| Compound | Symmetry | System | Theory | Result |
|---|---|---|---|---|
| orthorhombic Sc2FeRuIn2 | Amm2 | +1.2% uniaxial strain along [100] | PBEsol | total energy per atom referenced to zero strain 1.275 meV/atom; uniaxial normal stress (compression negative) 1.940 GPa |
| wurtzite InP | P6_3mc | -2.4% biaxial strain in the (11-20) plane | PBEsol | total energy per atom referenced to zero strain 11.71 meV/atom; mean in-plane normal stress in the tension-positive convention -2.971 GPa |
| B3 BeSe | - | +4.5% shear strain between [001] and [110] | PBEsol | total energy per atom referenced to zero strain 7.129 meV/atom; shear stress τ 2.987 GPa |
| CdZnSe2 | R3m | +1% biaxial strain in the (0001) plane | Stillinger-Weber (force field) | total energy per atom referenced to zero strain 1.994 meV/atom; mean in-plane normal stress in the tension-positive convention 1.268 GPa |